Calculated properties

crystal & space group & system & measured & method & remark & result \\
\hline
Se$_2$SnZn & Pm & antimony-on-tin substitution, 1 out of 8 & - & PBEsol & - & largest atomic spin magnetic moment 0.188 μB \\
chromium(III) vanadate-III & - & - & ordered moment = 2.1 μB (for Cr, 4.2 K) & PBEsol & - & largest atomic spin magnetic moment 2.745 μB \\
S$_7$SeSn$_4$ & Pm & arsenic-on-sulfur substitution (site 7 of 7), 1 out of 14 & - & r²SCAN+rVV10 & - & largest atomic spin magnetic moment 0.254 μB \\
HfNi$_5$ & F-43m & - & - & PBE & - & largest atomic spin magnetic moment 0.207 μB \\
F$_6$FeLiRb$_2$ & P-3m1 & - & - & PBEsol & - & largest atomic spin magnetic moment 4.072 μB \\
SrLiFeO3 & P2/m & - & - & HSEsol & - & largest atomic spin magnetic moment 2.767 μB \\
PbCdSSe & R3m & neutral Pb vacancy, 28-atom cell & - & r²SCAN+rVV10 & - & largest atomic spin magnetic moment 0.000 μB \\
tetragonal MoO$_6$Sr$_2$Zn & - & vanadium-on-molybdenum substitution, 1 out of 4 & - & r²SCAN+D3(BJ)-ATM & - & largest atomic spin magnetic moment 0.093 μB \\
calcium iridate & Cmcm & - & - & PBEsol & doubtful & largest atomic spin magnetic moment 0.177 μB \\
AgZr$_2$ & - & (001) film, thickness ~12 Å, Ti replacing the outermost Zr atoms & - & PBEsol & - & largest atomic spin magnetic moment 1.213 μB \\
RbH & I4/mmm & neutral Rb vacancy, under -2% of biaxial strain in the (001) plane, 32-atom cell & - & HSE06 & - & largest atomic spin magnetic moment 0.098 μB \\
CdCoF$_4$ & Cmmm & - & - & PBEsol & - & largest atomic spin magnetic moment 2.674 μB \\
ScFeCl6 & R3 & - & - & rev-vdW-DF2 & - & largest atomic spin magnetic moment 3.826 μB \\
AsBiCaMn & I-4m2 & iron-on-manganese substitution, +3% biaxial strain in the (001) plane (indexed on the ordered cell), 1 in 10 & - & HSE06 & - & largest atomic spin magnetic moment 4.265 μB \\
gadolinium orthoaluminate & R-3c & - & GdAlO3 (Pnma): ordered moment = 6.1 μB (for Gd, below 0.83 of the Néel temperature, neutron diffraction) & HSEsol & - & largest atomic spin magnetic moment 6.858 μB \\
Cr$_4$MnO$_8$V & F-43m & - & - & PW91 & not the ground state & largest atomic spin magnetic moment 4.206 μB; ΔH$_{mix}$ relative to Cr$_2$VO$_4$ (Fd-3m) and Cr$_2$MnO$_4$ (Fd-3m) 2.374 meV per atom \\